Computed values

Calculations on a Si_i center in 4H-SiC [P6_3mc] (4H polytype, charge +1, spin 1/2, about C1 symmetry, nucleus: Si with 4 C at 1.82 to 2.03 Å and 1 Si at 2.35 Å, 3.43 Å from the atom with the most spin) with DD-PBE0 on HSE06 geometries (remark: this charge is never the stable one; probably depends on the cell's size; sensitive to the k-mesh; rough, as it's sensitive to the k-mesh; the isotropic part lacks core polarization) yield an isotropic ²⁹Si hyperfine coupling a of -37.8 MHz and an axial ²⁹Si hyperfine coupling b (A∥ = a + 2b) of -5.72 MHz.
Calculations on Pt on Si's site next to S on Si's site in diamond cubic Si [Fd-3m] (charge 0, spin 1, about C3v symmetry, nucleus: Si with 4 Si at 2.36 Å, 7.7 Å from the atom with the most spin, mean of 6 alike) with HSE06 (remark: the ground state is unsure; sensitive to the k-mesh; rough, as it's sensitive to the k-mesh; the isotropic part lacks core polarization) yield an isotropic ²⁹Si hyperfine coupling a of -3.79 MHz and an axial ²⁹Si hyperfine coupling b (A∥ = a + 2b) of -0.80 MHz.
Calculations on the C_Si-Hf_Si associate in α-quartz SiO2 (charge +1, spin 1/2, about C1 symmetry, nucleus: Si with 4 O at 1.60 to 1.62 Å, 3.38 Å from the atom with the most spin) with HSE06 (remark: the isotropic part lacks core polarization) yield an isotropic ²⁹Si hyperfine coupling a of 1.33 MHz and an axial ²⁹Si hyperfine coupling b (A∥ = a + 2b) of -0.53 MHz.
Calculations on a Cr_Si center in zinc-blende SiGe (an ordered alloy, charge 0, spin 1, about Td symmetry, nucleus: Si with 4 Ge at 2.40 Å, 7.86 Å from the atom with the most spin, mean of 12 alike) with HSE06 (remark: may be spin-contaminated; the isotropic part lacks core polarization) yield an isotropic ²⁹Si hyperfine coupling a of 2.21 MHz and an axial ²⁹Si hyperfine coupling b (A∥ = a + 2b) of 0.69 MHz.
Calculations on the Hf_Si-O_N associate in beta-Si3N4 (charge 0, spin 1/2, on the N site with 3 Si at a mean 1.73 Å, about Cs symmetry, nucleus: Si with 1 O at 1.70 Å and 3 N at 1.70 to 1.75 Å, 2.96 Å from the atom with the most spin) with HSE06 (remark: this charge is never the stable one; the isotropic part lacks core polarization) yield an isotropic ²⁹Si hyperfine coupling a of -11.7 MHz and an axial ²⁹Si hyperfine coupling b (A∥ = a + 2b) of -0.65 MHz.
Calculations on a Co_Si center in sinoite (Si2N2O) (charge +1, spin 3, about C1 symmetry, nucleus: Si with 1 O at 1.61 Å and 3 N at 1.71 to 1.75 Å, 3.09 Å from the atom with the most spin) with DD-PBE0 on HSE06 geometries (remark: the isotropic part lacks core polarization) yield an isotropic ²⁹Si hyperfine coupling a of 4.01 MHz and an axial ²⁹Si hyperfine coupling b (A∥ = a + 2b) of -0.34 MHz.
With HSE06, we obtain for Al on Si's site next to F on O's site in ZrSiO4 [I41/amd] (charge -1, spin 1/2, about Cs symmetry, nucleus: Si with 4 O at 1.61 to 1.63 Å, 3.67 Å from the atom with the most spin, mean of 2 alike) (remark: the isotropic part lacks core polarization) an isotropic ²⁹Si hyperfine coupling a of -0.14 MHz and an axial ²⁹Si hyperfine coupling b (A∥ = a + 2b) of -0.60 MHz.
Calculations on the B_Si-H_i associate in hafnon (HfSiO4) (charge +1, spin 1/2, about C1 symmetry, nucleus: Si with 4 O at 1.62 to 1.63 Å, 3.2 Å from the atom with the most spin) with PBEsol on HSE06 geometries (remark: the isotropic part lacks core polarization) yield an isotropic ²⁹Si hyperfine coupling a of 2.34 MHz and an axial ²⁹Si hyperfine coupling b (A∥ = a + 2b) of -0.25 MHz.